DFT results

r2SCAN meta-GGA run on Nb6Ta5Sb (space group Immm) finished: Ta 5d PDOS at E_F (states/eV/Ta atom) = 0.96, Nb 4d PDOS at E_F (states/eV/Nb atom) = 1.14, Sb 5s PDOS at E_F (states/eV/Sb atom) = 0.060, Sb 5p PDOS at E_F (states/eV/Sb atom) = 0.18
r²SCAN+rVV10 run on InAc2NaTe4 (space group P2/m) finished: n(In 5s) per atom summed over filled states = 1.9, VBM-referenced center of mass of the occupied In 5s partial DOS = -3.31 eV, n(In 5p) per atom summed over filled states = 1.1, n(Ac 6d) per atom summed over filled states = 1.9, n(Ac 5f) per atom summed over filled states = 0.4, VBM-referenced center of mass of the occupied Ac 5f partial DOS = -3.23 eV
r2SCAN meta-GGA run on FeMnV6 (space group I4/mmm) finished: formation energy from the elements = -0.09 eV/atom
r2SCAN meta-GGA run on V12MoGe3 (space group Pmmm) finished: interband imaginary permittivity ε″ at 3 eV = 21, interband imaginary permittivity ε″ at 5 eV = 10
r²SCAN+rVV10 run on CsAuSe3 (space group C2/c) finished: electric field gradient (EFG) V_zz at cesium nuclei = 3.12 ×10²¹ V/m², quadrupole asymmetry parameter for cesium = 0.25, modulus of the cesium nuclear quadrupole coupling e²Qq/h = 0.259 MHz, Cs NQR frequency ν_NQR (highest line) = 0.055 MHz
r2SCAN meta-GGA run on Pt12NbTi3 (space group P4/mmm) finished: R(450 nm) = 65 %, R(550 nm) = 59 %, R(633 nm) = 61 %, R(650 nm) = 60 %
r2SCAN meta-GGA run on Rh2Y (space group Fd-3m) finished: average QTAIM charge of Y = 1.66 e, average QTAIM charge of Rh = -0.83 e
r2SCAN meta-GGA run on NiRh4Ir5 (space group P4/mmm) finished: DOS(E_F) = 1.06 per eV per atom
r²SCAN+rVV10 run on CrCuSrTe3 (space group P2_1/m) finished: maximum spin moment within an atomic sphere = 3.19 Bohr magnetons
r2SCAN meta-GGA run on CaPuGe2O7 (space group C2) finished: electron effective mass = 43.00 m₀
r2SCAN meta-GGA run on ZnCu2Sc (space group P6_3/mmc) finished: R(450 nm) = 43 %, R(550 nm) = 43 %, R(633 nm) = 47 %, R(650 nm) = 47 %
r2SCAN meta-GGA run on Tb5S7 (space group C2/m) finished: 44 component of the elastic stiffness tensor in Voigt notation = 27.5 GPa, 55 component of the elastic stiffness tensor in Voigt notation = 41.3 GPa, 66 component of the elastic stiffness tensor in Voigt notation = 58.7 GPa, 15 component of the elastic stiffness tensor in Voigt notation = -6.4 GPa, 25 component of the elastic stiffness tensor in Voigt notation = -2.5 GPa, 35 component of the elastic stiffness tensor in Voigt notation = 0.8 GPa